Task: estimate the detailed balance with unit sticking on optB88-vdW//rev-vdW-DF2 result for Al(CH3CH(CH2)CH3)Cl2 adsorbed on Al-terminated NiAl(100) (remark: the same calculation in rev-vdW-DF2 missed its lab check on binding energies).
Answer: log10(k_d/s⁻¹) for desorption at 200 °C -11.2, log10(k_d/s⁻¹) for desorption at 300 °C -6.1 and log10(k_d/s⁻¹) for desorption at 400 °C -2.6

Q: What does detailed balance with unit sticking on optB88-vdW//rev-vdW-DF2 give for Cu(P(CH3)3)(acac) adsorbed on Al/Cu-terminated θ-CuAl2(101) (acac: acetylacetonate) (remark: the same calculation in rev-vdW-DF2 missed its lab check on binding energies; some starts fell apart, so it may be short-lived)?
A: The log10(k_d/s⁻¹) for desorption at 200 °C is -10.9, the log10(k_d/s⁻¹) for desorption at 300 °C is -5.8 and the log10(k_d/s⁻¹) for desorption at 400 °C is -2.2.

Task: estimate the detailed balance with unit sticking on optB88-vdW//rev-vdW-DF2 result for Ir(100) with adsorbed SiH3OC(CH3)(CHC(CH3)(O)) (remark: the same calculation in rev-vdW-DF2 missed its lab check on binding energies; a lower, chelated state may have been missed).
Answer: log10(k_d/s⁻¹) for desorption at 200 °C -2.5, log10(k_d/s⁻¹) for desorption at 300 °C 1.4 and log10(k_d/s⁻¹) for desorption at 400 °C 4.0

Task: estimate the detailed balance with unit sticking on r²SCAN+rVV10//rev-vdW-DF2 result for Al(Me-amd)(C2H5)2 adsorption on the Al/Co-terminated (110) surface of CoAl (Me-amd: N,N'-dimethylacetamidinate) (remark: the same calculation in rev-vdW-DF2 missed its lab check on binding energies; the slab's lower magnetic state isn't used).
Answer: log10(k_d/s⁻¹) for desorption at 200 °C -2.0 and log10(k_d/s⁻¹) for desorption at 300 °C 2.0

Q: What does detailed balance with unit sticking on rev-vdW-DF2 give for cyclo[CH2CH2CH2CH2CHCH] adsorbed on the mixed Mo/Si termination of tetragonal-phase MoSi2(110) (remark: this method missed its lab check on binding energies)?
A: The log10(k_d/s⁻¹) for desorption at 200 °C is 3.9, the log10(k_d/s⁻¹) for desorption at 300 °C is 6.4 and the log10(k_d/s⁻¹) for desorption at 400 °C is 8.1.

Q: What does detailed balance with unit sticking on RPBE//rev-vdW-DF2 give for adsorbed PtF6 on Pt(111) (remark: the same calculation in rev-vdW-DF2 missed its lab check on binding energies)?
A: The log10(k_d/s⁻¹) for desorption at 200 °C is -5.6, the log10(k_d/s⁻¹) for desorption at 300 °C is -1.7 and the log10(k_d/s⁻¹) for desorption at 400 °C is 1.0.

Task: estimate the detailed balance with unit sticking on rev-vdW-DF2 result for SiBr3I adsorbed on Si/Ti-terminated C54-TiSi2(131) (axes a < b < c) (remark: this method missed its lab check on binding energies; an adsorbate has partly split; some starts fell apart, so it may be short-lived).
Answer: log10(k_d/s⁻¹) for desorption at 200 °C -9.3, log10(k_d/s⁻¹) for desorption at 300 °C -4.8 and log10(k_d/s⁻¹) for desorption at 400 °C -1.7

Q: What does detailed balance with unit sticking on optB88-vdW//rev-vdW-DF2 give for adsorbed PF3 on Rh(100) (remark: the same calculation in rev-vdW-DF2 missed its lab check on binding energies)?
A: The log10(k_d/s⁻¹) for desorption at 200 °C is -2.3, the log10(k_d/s⁻¹) for desorption at 300 °C is 0.9 and the log10(k_d/s⁻¹) for desorption at 400 °C is 3.1.

Task: estimate the detailed balance with unit sticking on r²SCAN+rVV10//rev-vdW-DF2 result for Al(C2H5)2(MeCp) adsorbed on Al-terminated D023-ZrAl3(110) (remark: the same calculation in rev-vdW-DF2 missed its lab check on binding energies; some starts fell apart, so it may be short-lived).
Answer: log10(k_d/s⁻¹) for desorption at 200 °C 5.7, log10(k_d/s⁻¹) for desorption at 300 °C 7.9 and log10(k_d/s⁻¹) for desorption at 400 °C 9.4

Q: What does detailed balance with unit sticking on r²SCAN+rVV10//rev-vdW-DF2 give for CH3CHCH2 on the Al-terminated (10-11) surface of Ni2Al3 (remark: the same calculation in rev-vdW-DF2 missed its lab check on binding energies)?
A: The log10(k_d/s⁻¹) for desorption at 200 °C is 0.2, the log10(k_d/s⁻¹) for desorption at 300 °C is 3.2 and the log10(k_d/s⁻¹) for desorption at 400 °C is 5.3.

Q: What does detailed balance with unit sticking on rev-vdW-DF2 give for SiHCl3(ads) on the mixed Ni–Si termination of NiSi(010) (unit cell edges b < a < c) (remark: this method missed its lab check on binding energies; some starts fell apart, so it may be short-lived)?
A: The log10(k_d/s⁻¹) for desorption at 200 °C is 6.6, the log10(k_d/s⁻¹) for desorption at 300 °C is 8.4 and the log10(k_d/s⁻¹) for desorption at 400 °C is 9.6.

Q: What does detailed balance with unit sticking on optB88-vdW//rev-vdW-DF2 give for Al(Me-amd)(CH3)2 adsorbed on the (10-15) surface of Ru (Me-amd: N,N'-dimethylacetamidinate) (remark: the same calculation in rev-vdW-DF2 missed its lab check on binding energies; some starts fell apart, so it may be short-lived)?
A: The log10(k_d/s⁻¹) for desorption at 400 °C is -0.8.

Task: estimate the detailed balance with unit sticking on RPBE//rev-vdW-DF2 result for AlH2(N(CH3)2) adsorbed on Al/Cu-terminated η2-CuAl(001) (axes b < c < a) (remark: the same calculation in rev-vdW-DF2 missed its lab check on binding energies).
Answer: log10(k_d/s⁻¹) for desorption at 200 °C 2.1, log10(k_d/s⁻¹) for desorption at 300 °C 4.8 and log10(k_d/s⁻¹) for desorption at 400 °C 6.8

Task: estimate the detailed balance with unit sticking on r²SCAN+rVV10//rev-vdW-DF2 result for SiCl2F2/ZrSi2(021) (c < a < b setting, Si-terminated) (remark: the same calculation in rev-vdW-DF2 missed its lab check on binding energies).
Answer: log10(k_d/s⁻¹) for desorption at 200 °C 13.2, log10(k_d/s⁻¹) for desorption at 300 °C 13.6 and log10(k_d/s⁻¹) for desorption at 400 °C 13.8

Task: estimate the detailed balance with unit sticking on r²SCAN+rVV10//rev-vdW-DF2 result for AlH(N(CH3)2)2 on the Al/Ru-terminated RuAl(110) surface (remark: the same calculation in rev-vdW-DF2 missed its lab check on binding energies; the slab's lower magnetic state isn't used).
Answer: log10(k_d/s⁻¹) for desorption at 200 °C -22.3, log10(k_d/s⁻¹) for desorption at 300 °C -15.0 and log10(k_d/s⁻¹) for desorption at 400 °C -9.9